Relaxed structures from a DFT study of Co(CO)4 adsorbed on Si-terminated CoSi2(111) precovered with 5.4 CH3 per nm²

They can include metastable forms and reference structures, such as a clean host or a free molecule. Learned potentials proposed many of the starting structures, and made any amorphous part.

A slab (C10Co37H18O4Si72), relaxed in rev-vdW-DF2 with the first 54 atoms held:
141
Lattice="11.3475 0 0 -5.6737 9.8272 0 0 0 30" pbc="T T F"
Si 0 2.184 6
Si 3.783 2.184 6
Si 7.565 2.184 6
Si -1.891 5.46 6
Si 1.891 5.46 6
Si 5.674 5.46 6
Si -3.782 8.735 6
Si 0 8.735 6
Si 3.783 8.735 6
Co 1.891 1.092 6.772
Co 5.674 1.092 6.772
Co 9.456 1.092 6.772
Co 0 4.368 6.772
Co 3.783 4.368 6.772
Co 7.565 4.368 6.772
Co -1.891 7.643 6.772
Co 1.891 7.643 6.772
Co 5.674 7.643 6.772
Si 0 0 7.544
Si 3.783 0 7.544
Si 7.565 0 7.544
Si -1.891 3.276 7.544
Si 1.891 3.276 7.544
Si 5.674 3.276 7.544
Si -3.783 6.552 7.544
Si 0 6.552 7.544
Si 3.783 6.552 7.544
Si 1.891 1.092 9.088
Si 5.674 1.092 9.088
Si 9.456 1.092 9.088
Si 0 4.368 9.088
Si 3.783 4.368 9.088
Si 7.565 4.368 9.088
Si -1.891 7.643 9.088
Si 1.891 7.643 9.088
Si 5.674 7.643 9.088
Co 0 0 9.861
Co 3.783 0 9.861
Co 7.565 0 9.861
Co -1.891 3.276 9.861
Co 1.891 3.276 9.861
Co 5.674 3.276 9.861
Co -3.783 6.552 9.861
Co 0 6.552 9.861
Co 3.783 6.552 9.861
Si 0 2.184 10.633
Si 3.783 2.184 10.633
Si 7.565 2.184 10.633
Si -1.891 5.46 10.633
Si 1.891 5.46 10.633
Si 5.674 5.46 10.633
Si -3.782 8.735 10.633
Si 0 8.735 10.633
Si 3.783 8.735 10.633
Si 1.881 3.261 12.141
Si 5.668 3.259 12.133
Si 9.457 3.261 12.14
Si -0.003 6.526 12.141
Si 3.775 6.53 12.139
Si 7.566 6.533 12.136
Si -1.903 9.803 12.136
Si 1.889 9.805 12.133
Si 5.672 9.814 12.137
Co -0.015 2.16 13.037
Co 3.76 2.161 13.008
Co 7.546 2.159 13.02
Co -1.908 5.44 13.035
Co 1.875 5.436 13.038
Co 5.655 5.43 13.02
Co -3.802 8.71 13.02
Co -0.018 8.707 13.011
Co 3.762 8.712 13.019
Si 5.664 1.075 13.515
Si 9.457 1.074 13.541
Si 7.56 4.361 13.542
Si 1.89 7.622 13.55
Si 5.666 7.627 13.526
Si 1.887 1.079 13.559
Si -0.005 4.355 13.566
Si 3.773 4.359 13.55
Si -1.894 7.63 13.559
Si 4.503 2.597 15.235
Si 8.333 2.614 15.241
Si 0.74 9.13 15.236
Si 0.734 2.587 15.34
Si -1.16 5.874 15.339
Si 2.636 5.871 15.337
Si 6.407 5.895 15.282
Si -3.062 9.135 15.281
Si 4.545 9.128 15.281
Co 2.651 1.5 15.635
Co 6.443 1.52 15.591
Co 10.194 1.498 15.631
Co 0.751 4.787 15.623
Co 4.55 4.769 15.626
Co 8.302 4.783 15.633
Co -1.138 8.078 15.634
Co 2.644 8.079 15.625
Co 6.43 8.06 15.583
Si 4.55 0.427 16.499
Si 8.289 0.43 16.502
Si 6.423 3.661 16.504
Si 2.642 3.691 16.645
Si 0.754 6.973 16.646
Si 4.548 6.969 16.639
Si 0.75 0.405 16.651
Si -1.134 3.7 16.654
Si -3.034 6.984 16.653
Co 6.465 1.532 18.242
C 8.097 0.491 18.437
C 4.753 0.592 18.424
C 6.457 3.465 18.441
C 0.712 0.386 18.542
C 2.659 3.615 18.54
C -1.216 3.681 18.549
C 4.54 6.909 18.529
C -3.016 7.007 18.544
C 0.771 7.024 18.542
H 0.244 1.302 18.928
H 2.034 2.783 18.893
H 9.456 2.885 18.895
H 3.682 3.447 18.908
H -1.602 4.638 18.926
H 3.916 6.076 18.881
H 5.558 6.741 18.907
H -1.99 6.864 18.911
H 1.801 6.931 18.915
H -3.371 7.976 18.919
H 0.363 7.978 18.907
H 5.796 9.361 18.906
H 1.731 0.309 18.95
H -0.221 3.508 18.984
H 2.277 4.549 18.976
H 0.173 6.203 18.964
H 7.698 6.21 18.958
H 4.152 7.846 18.954
O 8.712 0.062 19.36
O 4.103 0.26 19.364
O 6.447 4.214 19.364
C 6.472 1.53 19.981
O 6.475 1.528 21.129

A slab (C10Co37H18O4Si72), relaxed in rev-vdW-DF2 with the first 54 atoms held:
141
Lattice="11.3475 0 0 -5.6737 9.8272 0 0 0 30" pbc="T T F"
Si 0 2.184 6
Si 3.783 2.184 6
Si 7.565 2.184 6
Si -1.891 5.46 6
Si 1.891 5.46 6
Si 5.674 5.46 6
Si -3.782 8.735 6
Si 0 8.735 6
Si 3.783 8.735 6
Co 1.891 1.092 6.772
Co 5.674 1.092 6.772
Co 9.456 1.092 6.772
Co 0 4.368 6.772
Co 3.783 4.368 6.772
Co 7.565 4.368 6.772
Co -1.891 7.643 6.772
Co 1.891 7.643 6.772
Co 5.674 7.643 6.772
Si 0 0 7.544
Si 3.783 0 7.544
Si 7.565 0 7.544
Si -1.891 3.276 7.544
Si 1.891 3.276 7.544
Si 5.674 3.276 7.544
Si -3.783 6.552 7.544
Si 0 6.552 7.544
Si 3.783 6.552 7.544
Si 1.891 1.092 9.088
Si 5.674 1.092 9.088
Si 9.456 1.092 9.088
Si 0 4.368 9.088
Si 3.783 4.368 9.088
Si 7.565 4.368 9.088
Si -1.891 7.643 9.088
Si 1.891 7.643 9.088
Si 5.674 7.643 9.088
Co 0 0 9.861
Co 3.783 0 9.861
Co 7.565 0 9.861
Co -1.891 3.276 9.861
Co 1.891 3.276 9.861
Co 5.674 3.276 9.861
Co -3.783 6.552 9.861
Co 0 6.552 9.861
Co 3.783 6.552 9.861
Si 0 2.184 10.633
Si 3.783 2.184 10.633
Si 7.565 2.184 10.633
Si -1.891 5.46 10.633
Si 1.891 5.46 10.633
Si 5.674 5.46 10.633
Si -3.782 8.735 10.633
Si 0 8.735 10.633
Si 3.783 8.735 10.633
Si 1.862 3.252 12.141
Si 5.663 3.258 12.127
Si -3.769 6.545 12.144
Si 3.773 6.543 12.137
Si -1.914 9.784 12.143
Si 1.909 9.821 12.123
Si -1.901 3.295 12.164
Si -0.027 6.524 12.152
Si 5.695 9.789 12.16
Co 0.001 8.714 12.895
Co 3.736 2.141 12.987
Co -0.031 2.158 13.023
Co 7.532 2.167 13.007
Co 1.852 5.433 12.991
Co 5.655 5.434 13.013
Co 3.764 8.71 13.027
Co -1.91 5.513 13.143
Co -3.736 8.667 13.156
Si 5.648 1.047 13.477
Si 9.435 1.073 13.539
Si 3.755 4.353 13.492
Si 1.863 7.634 13.523
Si 1.871 1.054 13.559
Si -0.017 4.36 13.59
Si 7.555 4.353 13.558
Si 5.659 7.627 13.551
Si -1.769 7.708 13.758
Si 4.457 2.609 15.194
Si 2.562 5.824 15.25
Si 0.462 8.979 15.217
Si 0.722 2.54 15.282
Si 8.179 2.519 15.261
Si 6.331 5.831 15.299
Si 4.391 9.091 15.332
Si -1.259 5.909 15.418
Si -3.104 9.047 15.472
Co 2.624 1.449 15.629
Co 6.307 1.397 15.562
Co 10.152 1.484 15.631
Co 4.465 4.758 15.569
Co 2.468 8.029 15.645
Co 6.318 8.022 15.637
Co 8.24 4.728 15.676
Co 0.67 4.76 15.703
Si -1.236 3.617 16.4
Co -1.255 8.01 16.466
Si 0.662 0.385 16.631
Si 8.189 0.38 16.603
Si 4.473 0.536 16.554
Si 2.608 3.646 16.607
Si 6.323 3.607 16.602
Si 4.42 6.917 16.595
Si 0.761 6.877 16.709
Si -3.286 6.836 16.795
C -1.003 8.818 18.054
O 4.577 0.237 18.375
C 0.677 0.391 18.53
C 8.263 0.6 18.482
C 6.243 3.43 18.496
C 2.573 3.54 18.498
C 4.137 6.844 18.467
H 6.562 6.136 18.607
C -3.798 6.604 18.601
H 3.071 6.635 18.619
H 8.574 1.633 18.697
H 5.848 2.441 18.765
H 1.634 3.072 18.822
H 1.708 0.265 18.898
H 7.28 0.431 18.945
H 0.276 1.337 18.921
H 3.409 2.922 18.859
H 7.249 3.53 18.927
H 5.593 4.192 18.946
Co -0.346 7.285 18.907
H 5.738 9.396 18.925
H 3.318 9.747 18.941
H 2.639 4.535 18.959
H 4.705 6.048 18.964
H 4.366 7.797 18.962
C -0.476 5.513 19.11
H -3.109 5.944 19.142
H -3.874 7.568 19.122
O -0.617 4.399 19.38
C 1.143 7.762 19.752
C -1.429 7.7 20.251
O 1.959 8.008 20.53
O -2.049 8.026 21.164

A slab (C10Co37H18O4Si72), relaxed in rev-vdW-DF2 with the first 54 atoms held:
141
Lattice="11.3475 0 0 -5.6737 9.8272 0 0 0 30" pbc="T T F"
Si 0 2.184 6
Si 3.783 2.184 6
Si 7.565 2.184 6
Si -1.891 5.46 6
Si 1.891 5.46 6
Si 5.674 5.46 6
Si -3.782 8.735 6
Si 0 8.735 6
Si 3.783 8.735 6
Co 1.891 1.092 6.772
Co 5.674 1.092 6.772
Co 9.456 1.092 6.772
Co 0 4.368 6.772
Co 3.783 4.368 6.772
Co 7.565 4.368 6.772
Co -1.891 7.643 6.772
Co 1.891 7.643 6.772
Co 5.674 7.643 6.772
Si 0 0 7.544
Si 3.783 0 7.544
Si 7.565 0 7.544
Si -1.891 3.276 7.544
Si 1.891 3.276 7.544
Si 5.674 3.276 7.544
Si -3.783 6.552 7.544
Si 0 6.552 7.544
Si 3.783 6.552 7.544
Si 1.891 1.092 9.088
Si 5.674 1.092 9.088
Si 9.456 1.092 9.088
Si 0 4.368 9.088
Si 3.783 4.368 9.088
Si 7.565 4.368 9.088
Si -1.891 7.643 9.088
Si 1.891 7.643 9.088
Si 5.674 7.643 9.088
Co 0 0 9.861
Co 3.783 0 9.861
Co 7.565 0 9.861
Co -1.891 3.276 9.861
Co 1.891 3.276 9.861
Co 5.674 3.276 9.861
Co -3.783 6.552 9.861
Co 0 6.552 9.861
Co 3.783 6.552 9.861
Si 0 2.184 10.633
Si 3.783 2.184 10.633
Si 7.565 2.184 10.633
Si -1.891 5.46 10.633
Si 1.891 5.46 10.633
Si 5.674 5.46 10.633
Si -3.782 8.735 10.633
Si 0 8.735 10.633
Si 3.783 8.735 10.633
Si 5.659 3.227 12.147
Si -1.848 3.269 12.132
Si 3.741 6.532 12.136
Si 7.555 6.537 12.126
Si -1.883 9.809 12.147
Si 5.659 9.815 12.14
Si 1.909 3.228 12.16
Si -0.012 6.568 12.157
Si 1.862 9.801 12.159
Co 7.587 2.169 12.883
Co 0.003 2.142 13.039
Co 1.845 5.429 13.018
Co 5.618 5.42 12.97
Co -1.917 5.451 13.014
Co -3.818 8.707 13.008
Co 3.724 8.703 13.005
Co 3.831 2.109 13.117
Co -0.02 8.778 13.133
Si 9.44 1.08 13.542
Si 3.744 4.335 13.533
Si 7.543 4.335 13.464
Si 5.635 7.63 13.486
Si 1.897 1.071 13.59
Si -0.025 4.339 13.555
Si -1.902 7.631 13.559
Si 1.859 7.618 13.606
Si 5.811 1.156 13.763
Si 8.09 2.472 15.206
Si 6.343 5.902 15.165
Si -1.231 5.804 15.315
Si 2.538 5.822 15.332
Si -3.123 9.074 15.28
Si 4.434 9.067 15.265
Si 0.63 2.483 15.372
Si 4.433 2.553 15.369
Si 0.635 9.155 15.41
Co 8.214 4.719 15.536
Co 0.67 4.686 15.637
Co 4.487 4.763 15.574
Co 6.348 8.042 15.566
Co 2.584 1.42 15.716
Co 10.037 1.426 15.685
Co -1.216 8.002 15.665
Co 2.54 8.03 15.722
Co 6.286 1.527 16.282
Si 6.358 3.853 16.455
Si -1.306 3.626 16.607
Si 2.572 3.656 16.64
Si -3.135 6.892 16.606
Si 4.492 6.905 16.608
Si 0.641 0.331 16.653
Si 8.247 0.32 16.694
Si 0.646 6.871 16.668
Si 4.363 0.235 16.759
C 6.284 2.331 17.924
O 6.3 3.582 18.248
C 0.56 0.368 18.543
C -1.49 3.511 18.496
C 2.688 3.563 18.529
C 0.511 6.575 18.537
C 4.604 6.727 18.488
C -3.225 6.782 18.494
Co 6.488 0.704 18.69
H 9.183 2.672 18.73
H -0.096 5.675 18.696
H 5.269 5.888 18.737
C 4.674 0.02 18.758
H 3.525 2.909 18.817
H 7.52 5.915 18.799
H 0.51 1.408 18.891
H -1.922 4.426 18.921
H 3.617 6.522 18.919
H -2.218 6.676 18.919
H -3.674 7.688 18.92
H 5.33 9.68 18.904
H 1.765 3.144 18.955
H -0.524 3.317 18.985
H 2.856 4.553 18.974
H 1.501 6.392 18.975
H 4.99 7.638 18.961
H -4.224 9.729 18.991
H 0.046 7.413 19.071
C 1.892 9.223 19.24
O -1.686 9.429 19.627
O 2.633 8.577 19.854
C 6.486 1.469 20.261
O 6.477 2.004 21.28

A slab (C10Co37H18O4Si72), relaxed in rev-vdW-DF2 with the first 54 atoms held:
141
Lattice="11.3475 0 0 -5.6737 9.8272 0 0 0 30" pbc="T T F"
Si 0 2.184 6
Si 3.783 2.184 6
Si 7.565 2.184 6
Si -1.891 5.46 6
Si 1.891 5.46 6
Si 5.674 5.46 6
Si -3.782 8.735 6
Si 0 8.735 6
Si 3.783 8.735 6
Co 1.891 1.092 6.772
Co 5.674 1.092 6.772
Co 9.456 1.092 6.772
Co 0 4.368 6.772
Co 3.783 4.368 6.772
Co 7.565 4.368 6.772
Co -1.891 7.643 6.772
Co 1.891 7.643 6.772
Co 5.674 7.643 6.772
Si 0 0 7.544
Si 3.783 0 7.544
Si 7.565 0 7.544
Si -1.891 3.276 7.544
Si 1.891 3.276 7.544
Si 5.674 3.276 7.544
Si -3.783 6.552 7.544
Si 0 6.552 7.544
Si 3.783 6.552 7.544
Si 1.891 1.092 9.088
Si 5.674 1.092 9.088
Si 9.456 1.092 9.088
Si 0 4.368 9.088
Si 3.783 4.368 9.088
Si 7.565 4.368 9.088
Si -1.891 7.643 9.088
Si 1.891 7.643 9.088
Si 5.674 7.643 9.088
Co 0 0 9.861
Co 3.783 0 9.861
Co 7.565 0 9.861
Co -1.891 3.276 9.861
Co 1.891 3.276 9.861
Co 5.674 3.276 9.861
Co -3.783 6.552 9.861
Co 0 6.552 9.861
Co 3.783 6.552 9.861
Si 0 2.184 10.633
Si 3.783 2.184 10.633
Si 7.565 2.184 10.633
Si -1.891 5.46 10.633
Si 1.891 5.46 10.633
Si 5.674 5.46 10.633
Si -3.782 8.735 10.633
Si 0 8.735 10.633
Si 3.783 8.735 10.633
Si 1.867 3.234 12.144
Si 5.704 3.273 12.13
Si -0.034 6.524 12.137
Si 3.778 6.536 12.127
Si 1.885 9.817 12.136
Si -1.869 3.238 12.16
Si 7.553 6.564 12.157
Si -5.664 9.813 12.151
Si -1.919 9.794 12.153
Co 3.784 2.16 12.894
Co 7.562 2.151 13.024
Co -1.926 5.433 13.028
Co 1.844 5.419 12.978
Co 5.648 5.451 13.024
Co -0.048 8.703 12.993
Co 3.755 8.708 13.01
Co 0.046 2.118 13.142
Co -3.803 8.773 13.135
Si 5.654 1.086 13.516
Si 3.76 4.327 13.466
Si 1.864 7.625 13.48
Si 9.454 1.073 13.575
Si -0.026 4.339 13.563
Si 7.542 4.346 13.55
Si -1.918 7.622 13.593
Si 5.662 7.631 13.576
Si 2.009 1.141 13.734
Si 4.271 2.452 15.205
Si 2.574 5.889 15.174
Si 0.686 9.083 15.224
Si 8.219 2.522 15.337
Si -1.213 5.831 15.329
Si 6.327 5.816 15.329
Si 4.441 9.092 15.29
Si 0.684 2.537 15.406
Si -3.154 9.137 15.401
Co 4.443 4.686 15.54
Co 6.281 1.458 15.641
Co 8.247 4.729 15.623
Co 0.732 4.751 15.619
Co 2.574 8.039 15.561
Co 10.156 1.436 15.69
Co 6.329 8.019 15.71
Co -1.217 8.054 15.695
Si 4.533 0.337 16.547
Co 2.525 1.482 16.451
Si 2.611 3.832 16.513
Si 8.219 0.357 16.623
Si 6.3 3.636 16.599
Si -1.214 3.666 16.631
Si 0.713 6.925 16.61
Si 4.413 6.874 16.602
Si -3.112 6.891 16.654
Si 0.555 0.29 16.769
C 2.452 2.331 18.049
O 2.608 3.583 18.323
C 8.189 0.379 18.518
C 6.199 3.549 18.492
C -1.21 3.597 18.526
C 4.191 6.612 18.461
C -3.079 6.755 18.543
C 0.655 6.91 18.505
H 3.474 5.798 18.628
H -0.79 2.633 18.842
H 5.181 3.259 18.794
H -0.371 6.719 18.846
H 7.188 0.143 18.908
H 8.477 1.374 18.885
H 6.898 2.799 18.887
H 9.115 3.68 18.924
H -2.435 5.922 18.853
H 1.313 6.13 18.916
H 5.136 6.324 18.938
H 7.258 6.574 18.935
H 0.967 7.883 18.907
H 3.238 9.481 18.919
Co 1.879 0.84 18.973
H -0.596 4.4 18.958
H 6.43 4.519 18.953
H 3.816 7.513 18.959
H -2.699 7.682 18.989
C -4.865 9.329 19.455
C 3.469 0.286 19.594
O 5.791 8.579 19.996
O 4.458 0.013 20.124
C 1.233 1.919 20.21
O 0.91 2.619 21.067

A slab (C10Co37H18O4Si72), relaxed in rev-vdW-DF2 with the first 54 atoms held:
141
Lattice="11.3475 0 0 -5.6737 9.8272 0 0 0 30" pbc="T T F"
Si 0 2.184 6
Si 3.783 2.184 6
Si 7.565 2.184 6
Si -1.891 5.46 6
Si 1.891 5.46 6
Si 5.674 5.46 6
Si -3.782 8.735 6
Si 0 8.735 6
Si 3.783 8.735 6
Co 1.891 1.092 6.772
Co 5.674 1.092 6.772
Co 9.456 1.092 6.772
Co 0 4.368 6.772
Co 3.783 4.368 6.772
Co 7.565 4.368 6.772
Co -1.891 7.643 6.772
Co 1.891 7.643 6.772
Co 5.674 7.643 6.772
Si 0 0 7.544
Si 3.783 0 7.544
Si 7.565 0 7.544
Si -1.891 3.276 7.544
Si 1.891 3.276 7.544
Si 5.674 3.276 7.544
Si -3.783 6.552 7.544
Si 0 6.552 7.544
Si 3.783 6.552 7.544
Si 1.891 1.092 9.088
Si 5.674 1.092 9.088
Si 9.456 1.092 9.088
Si 0 4.368 9.088
Si 3.783 4.368 9.088
Si 7.565 4.368 9.088
Si -1.891 7.643 9.088
Si 1.891 7.643 9.088
Si 5.674 7.643 9.088
Co 0 0 9.861
Co 3.783 0 9.861
Co 7.565 0 9.861
Co -1.891 3.276 9.861
Co 1.891 3.276 9.861
Co 5.674 3.276 9.861
Co -3.783 6.552 9.861
Co 0 6.552 9.861
Co 3.783 6.552 9.861
Si 0 2.184 10.633
Si 3.783 2.184 10.633
Si 7.565 2.184 10.633
Si -1.891 5.46 10.633
Si 1.891 5.46 10.633
Si 5.674 5.46 10.633
Si -3.782 8.735 10.633
Si 0 8.735 10.633
Si 3.783 8.735 10.633
Si -1.866 3.283 12.131
Si 3.756 6.512 12.137
Si 7.565 6.532 12.136
Si 1.858 9.801 12.143
Si 5.67 9.811 12.128
Si 1.908 3.238 12.158
Si 5.646 3.242 12.153
Si -0.009 6.569 12.159
Si -1.888 9.823 12.151
Co 7.558 2.173 12.893
Co -0.009 2.15 13.027
Co 1.861 5.427 13.027
Co 5.636 5.412 12.99
Co -1.912 5.455 13.024
Co -3.811 8.71 13.012
Co 3.737 8.694 12.979
Co 3.814 2.131 13.14
Co -0.026 8.79 13.133
Si 9.422 1.078 13.465
Si 7.559 4.335 13.517
Si 5.653 7.612 13.48
Si 1.883 1.074 13.58
Si -0.022 4.348 13.552
Si 3.759 4.343 13.593
Si -1.902 7.635 13.574
Si 1.861 7.624 13.562
Si 5.783 1.153 13.733
Si 8.054 2.451 15.203
Si 6.329 5.857 15.225
Si 4.51 9.09 15.174
Si 0.648 2.553 15.331
Si -1.262 5.836 15.338
Si 2.562 5.843 15.33
Si -3.134 9.109 15.293
Si 4.454 2.508 15.405
Si 0.659 9.129 15.401
Co 10.076 1.483 15.537
Co 8.197 4.687 15.642
Co 0.666 4.757 15.626
Co 6.37 8.014 15.56
Co 2.603 8.066 15.617
Co 2.555 1.451 15.715
Co 4.486 4.726 15.695
Co -1.232 8.055 15.689
Co 6.341 1.423 16.448
Si 8.42 0.323 16.51
Si 6.353 3.732 16.548
Si 0.608 0.364 16.603
Si -1.255 3.616 16.601
Si -3.134 6.917 16.624
Si 0.688 6.922 16.63
Si 4.475 6.958 16.61
Si 2.534 3.664 16.657
Si 4.325 0.314 16.765
C 7.042 0.938 18.045
O 8.205 0.449 18.319
C 0.271 0.293 18.462
C -1.377 3.566 18.493
C 2.426 3.76 18.547
C -3.127 6.874 18.519
C 4.435 6.91 18.505
C 0.634 6.963 18.525
H 10.555 0.078 18.628
H 9.2 2.839 18.793
H 3.756 6.116 18.844
H 0.018 7.816 18.839
H 0.493 1.254 18.942
H 1.767 2.971 18.934
H -1.663 4.549 18.892
H 2.021 4.731 18.856
H 0.185 6.042 18.925
H 7.516 6.122 18.907
H -2.121 6.626 18.884
H 5.434 6.691 18.906
H -3.395 7.86 18.925
H 4.089 7.868 18.92
Co 5.464 1.191 18.968
H -0.425 3.265 18.952
H 3.418 3.63 18.997
H 1.638 7.084 18.955
H -4.809 9.343 18.957
C 3.77 0.929 19.449
C 5.775 2.846 19.591
O 2.776 0.703 19.992
O 6.028 3.837 20.128
C 6.076 0.096 20.208
O 0.847 9.297 21.067

A slab (C10Co37H18O4Si72), relaxed in rev-vdW-DF2 with the first 54 atoms held:
141
Lattice="11.3475 0 0 -5.6737 9.8272 0 0 0 30" pbc="T T F"
Si 0 2.184 6
Si 3.783 2.184 6
Si 7.565 2.184 6
Si -1.891 5.46 6
Si 1.891 5.46 6
Si 5.674 5.46 6
Si -3.782 8.735 6
Si 0 8.735 6
Si 3.783 8.735 6
Co 1.891 1.092 6.772
Co 5.674 1.092 6.772
Co 9.456 1.092 6.772
Co 0 4.368 6.772
Co 3.783 4.368 6.772
Co 7.565 4.368 6.772
Co -1.891 7.643 6.772
Co 1.891 7.643 6.772
Co 5.674 7.643 6.772
Si 0 0 7.544
Si 3.783 0 7.544
Si 7.565 0 7.544
Si -1.891 3.276 7.544
Si 1.891 3.276 7.544
Si 5.674 3.276 7.544
Si -3.783 6.552 7.544
Si 0 6.552 7.544
Si 3.783 6.552 7.544
Si 1.891 1.092 9.088
Si 5.674 1.092 9.088
Si 9.456 1.092 9.088
Si 0 4.368 9.088
Si 3.783 4.368 9.088
Si 7.565 4.368 9.088
Si -1.891 7.643 9.088
Si 1.891 7.643 9.088
Si 5.674 7.643 9.088
Co 0 0 9.861
Co 3.783 0 9.861
Co 7.565 0 9.861
Co -1.891 3.276 9.861
Co 1.891 3.276 9.861
Co 5.674 3.276 9.861
Co -3.783 6.552 9.861
Co 0 6.552 9.861
Co 3.783 6.552 9.861
Si 0 2.184 10.633
Si 3.783 2.184 10.633
Si 7.565 2.184 10.633
Si -1.891 5.46 10.633
Si 1.891 5.46 10.633
Si 5.674 5.46 10.633
Si -3.782 8.735 10.633
Si 0 8.735 10.633
Si 3.783 8.735 10.633
Si 1.879 3.249 12.148
Si 5.67 3.259 12.133
Si 9.453 3.256 12.137
Si -0.011 6.526 12.148
Si 3.789 6.538 12.137
Si 7.564 6.534 12.139
Si -1.904 9.801 12.137
Si 1.891 9.807 12.133
Si 5.672 9.807 12.139
Co -0.02 2.162 13.032
Co 3.759 2.153 13.006
Co 7.542 2.156 13.01
Co -1.904 5.431 13.033
Co 1.882 5.437 12.996
Co 5.661 5.435 13.013
Co -3.799 8.71 13.036
Co -0.021 8.706 13.006
Co 3.769 8.713 13.014
Si 5.665 1.073 13.514
Si 9.446 1.071 13.536
Si 3.789 4.349 13.53
Si 7.556 4.351 13.537
Si 1.891 7.636 13.531
Si 1.887 1.067 13.559
Si 0.005 4.356 13.573
Si -1.902 7.633 13.559
Si 5.667 7.626 13.555
Si 2.623 5.859 15.227
Si 0.717 2.556 15.271
Si 4.531 2.558 15.259
Si 8.276 2.575 15.278
Si 6.388 5.847 15.321
Si -1.193 5.871 15.27
Si -3.07 9.129 15.34
Si 4.492 9.126 15.323
Si 0.72 9.165 15.259
Co 2.637 1.511 15.648
Co 6.417 1.502 15.579
Co 10.185 1.502 15.604
Co 4.502 4.751 15.63
Co 8.307 4.765 15.606
Co 2.602 8.038 15.632
Co 6.4 8.041 15.625
Co -1.138 8.056 15.648
Co 0.732 4.772 15.72
Si -1.184 3.663 16.512
Si 2.625 3.667 16.461
Si 0.722 6.962 16.46
Si 0.717 0.405 16.648
Si 4.53 0.415 16.641
Si 8.298 0.417 16.64
Si 6.428 3.675 16.641
Si 4.515 6.949 16.64
Si -3.051 6.949 16.65
O -1.298 3.576 18.366
C 4.499 0.425 18.53
C 8.27 0.398 18.532
C 0.665 0.459 18.539
C 6.451 3.67 18.532
C 4.414 6.84 18.526
C -2.996 6.945 18.543
H 3.393 6.553 18.824
H 11 0.228 18.898
H 3.47 0.299 18.893
H 7.239 0.316 18.9
H 8.72 1.319 18.931
H 4.861 1.391 18.909
H 0.931 1.466 18.895
H 7.092 2.859 18.904
H 5.439 3.542 18.94
H 6.862 4.619 18.904
H 5.106 6.076 18.906
H -2.303 6.173 18.91
H -2.637 7.918 18.907
H -0.553 9.444 18.939
H 3.153 9.361 18.921
H 7.355 6.764 18.971
H 4.662 7.802 18.998
H -4.313 9.558 18.979
C -0.533 4.018 19.226
O 0.821 7.543 19.917
O 3.186 3.41 19.968
C 2.158 3.917 20.145
C 0.728 6.404 20.119
Co 0.56 4.655 20.332
C 0.134 4.419 22.056
O -0.183 4.239 23.148

A slab (C6Co36H18Si72), relaxed in rev-vdW-DF2 with the first 54 atoms held:
132
Lattice="11.3475 0 0 -5.6737 9.8272 0 0 0 30" pbc="T T F"
Si 0 2.184 6
Si 3.783 2.184 6
Si 7.565 2.184 6
Si -1.891 5.46 6
Si 1.891 5.46 6
Si 5.674 5.46 6
Si -3.782 8.735 6
Si 0 8.735 6
Si 3.783 8.735 6
Co 1.891 1.092 6.772
Co 5.674 1.092 6.772
Co 9.456 1.092 6.772
Co 0 4.368 6.772
Co 3.783 4.368 6.772
Co 7.565 4.368 6.772
Co -1.891 7.643 6.772
Co 1.891 7.643 6.772
Co 5.674 7.643 6.772
Si 0 0 7.544
Si 3.783 0 7.544
Si 7.565 0 7.544
Si -1.891 3.276 7.544
Si 1.891 3.276 7.544
Si 5.674 3.276 7.544
Si -3.783 6.552 7.544
Si 0 6.552 7.544
Si 3.783 6.552 7.544
Si 1.891 1.092 9.088
Si 5.674 1.092 9.088
Si 9.456 1.092 9.088
Si 0 4.368 9.088
Si 3.783 4.368 9.088
Si 7.565 4.368 9.088
Si -1.891 7.643 9.088
Si 1.891 7.643 9.088
Si 5.674 7.643 9.088
Co 0 0 9.861
Co 3.783 0 9.861
Co 7.565 0 9.861
Co -1.891 3.276 9.861
Co 1.891 3.276 9.861
Co 5.674 3.276 9.861
Co -3.783 6.552 9.861
Co 0 6.552 9.861
Co 3.783 6.552 9.861
Si 0 2.184 10.633
Si 3.783 2.184 10.633
Si 7.565 2.184 10.633
Si -1.891 5.46 10.633
Si 1.891 5.46 10.633
Si 5.674 5.46 10.633
Si -3.782 8.735 10.633
Si 0 8.735 10.633
Si 3.783 8.735 10.633
Si 1.874 3.25 12.138
Si 5.673 3.261 12.132
Si -0.014 6.527 12.147
Si 3.786 6.539 12.135
Si 7.553 6.531 12.138
Si -1.908 9.802 12.143
Si 1.895 9.816 12.133
Si 5.667 9.806 12.141
Si 9.45 3.259 12.15
Co -0.018 2.16 13.034
Co 3.755 2.153 12.998
Co 7.545 2.162 13.015
Co -1.913 5.442 13.025
Co 1.869 5.431 12.987
Co 5.655 5.431 13.03
Co -3.805 8.703 13.031
Co -0.018 8.713 12.986
Co 3.763 8.715 13.02
Si 5.664 1.084 13.513
Si 3.771 4.351 13.508
Si 1.891 7.621 13.515
Si 1.883 1.07 13.553
Si 9.448 1.073 13.557
Si -0.002 4.355 13.565
Si 7.555 4.353 13.556
Si -1.896 7.639 13.562
Si 5.658 7.626 13.55
Si 4.476 2.601 15.243
Si 2.6 5.814 15.249
Si -1.224 5.868 15.25
Si 0.714 9.128 15.205
Si 0.716 2.553 15.289
Si 8.232 2.556 15.274
Si 6.374 5.853 15.323
Si -3.106 9.112 15.286
Si 4.47 9.114 15.322
Co 6.359 1.474 15.618
Co 4.503 4.765 15.584
Co 2.584 8.015 15.617
Co 6.38 8.037 15.626
Co 2.624 1.486 15.654
Co 10.162 1.495 15.663
Co 0.692 4.769 15.696
Co 8.277 4.755 15.665
Co -1.165 8.054 15.707
Si 4.488 0.402 16.453
Si -1.21 3.655 16.462
Si 0.708 6.943 16.455
Si 0.709 0.388 16.635
Si 8.259 0.383 16.615
Si 2.619 3.674 16.62
Si 6.37 3.665 16.625
Si -3.085 6.948 16.647
Si 4.491 6.935 16.623
C 8.158 0.295 18.506
C 0.691 0.448 18.529
C 6.393 3.569 18.518
C 2.542 3.687 18.515
C -3.021 6.923 18.541
C 4.39 6.908 18.523
H 7.357 3.159 18.85
H 1.528 3.425 18.846
H 3.338 6.923 18.843
H 1.479 9.782 18.802
H 0.642 1.493 18.865
H 5.588 2.912 18.882
H 3.254 2.966 18.944
H 2.773 4.692 18.895
H 4.864 6.003 18.926
H -2.207 6.258 18.869
H -2.819 7.936 18.921
H 3.222 9.412 18.902
H -4.072 9.816 18.941
H 5.488 9.751 18.932
H 8.346 1.28 18.956
H 6.275 4.562 18.972
H 7.38 6.566 18.972
H 4.898 7.782 18.954
